DFT results

Crystal, Symmetry, System, Functional, Result
Ba4PbO5, "I4, tetragonal", +1% biaxial strain in the (001) plane, SCAN+rVV10, E_strained − E_unstrained 1.554 meV/atom; mean biaxial stress (tension positive) 1.388 GPa
RbCdClBr2, "P21/m, monoclinic", -0.75% biaxial strain in the (001) plane, PET-OMAD-S (machine-learned potential), E_strained − E_unstrained 0.217 meV/atom; mean biaxial stress (tension positive) -0.146 GPa
CdHg2ZnTe4, "P-4m2, tetragonal", +2% biaxial strain in the (110) plane, PBEsol+D3, E_strained − E_unstrained 3.130 meV/atom; mean biaxial stress (tension positive) 0.786 GPa
L12 CrNi3, -, -2% uniaxial strain along [001], MEAM (force field), E_strained − E_unstrained 1.708 meV/atom; applied uniaxial stress (σ > 0 for tension) -2.419 GPa
silicon dioxide, "P21/c, monoclinic", +0.75% biaxial strain in the (100) plane, MACE-MPA-0 (machine-learned potential), E_strained − E_unstrained 0.355 meV/atom; mean biaxial stress (tension positive) 0.477 GPa
arsenic selenide, "P-3m1, trigonal", "+2.4% biaxial strain in the (0001) plane, other dimensions held", rVV10, E_strained − E_unstrained 10.37 meV/atom; mean biaxial stress (tension positive) 2.667 GPa
SiGe3, "R3m, rhombohedral", +3% biaxial strain in the (0001) plane, GFN1-xTB (tight binding), E_strained − E_unstrained 17.83 meV/atom; mean biaxial stress (tension positive) 3.763 GPa
L12 VRh3, -, +1.2% uniaxial strain along [001], PET-MAD-S 1.6 (machine-learned potential), E_strained − E_unstrained 1.721 meV/atom; applied uniaxial stress (σ > 0 for tension) 3.381 GPa
anduoite (ruthenium diarsenide), -, +2% uniaxial strain along [001], DFT (PBEsol), E_strained − E_unstrained 4.632 meV/atom; applied uniaxial stress (σ > 0 for tension) 4.477 GPa
YSF, Pnma, -3% biaxial strain in the (001) plane, DFT (r2SCAN), E_strained − E_unstrained 14.27 meV/atom; mean biaxial stress (tension positive) -3.943 GPa
hexagonal close-packed ruthenium metal, -, "+3% uniaxial strain along [0001], other dimensions held", GFN1-xTB (tight binding), E_strained − E_unstrained 17.56 meV/atom; applied uniaxial stress (σ > 0 for tension) 11.83 GPa
HgZn4SSe4, "R3m, rhombohedral", -0.5% biaxial strain in the (10-10) plane, DFT (r2SCAN), E_strained − E_unstrained 0.396 meV/atom; mean biaxial stress (tension positive) -0.549 GPa
Ti2Ru3Al, "P4/mmm, tetragonal", +1.2% biaxial strain in the (001) plane, SevenNet-l3i5 (machine-learned potential), E_strained − E_unstrained 5.023 meV/atom; mean biaxial stress (tension positive) 4.615 GPa
In4AlPAs4, Imm2, "+3% uniaxial strain along [100], other dimensions held", SOGGA11, E_strained − E_unstrained 6.703 meV/atom; applied uniaxial stress (σ > 0 for tension) 2.719 GPa
MgCd2Zn2O5, R3m, -1% biaxial strain in the (10-10) plane, SevenNet-0+D3(BJ) (machine-learned potential), E_strained − E_unstrained 1.263 meV/atom; mean biaxial stress (tension positive) -1.451 GPa
In2Ga2S3Se, "R3m, rhombohedral", -1% biaxial strain in the (0001) plane, optB88-vdW, E_strained − E_unstrained 1.060 meV/atom; mean biaxial stress (tension positive) -0.936 GPa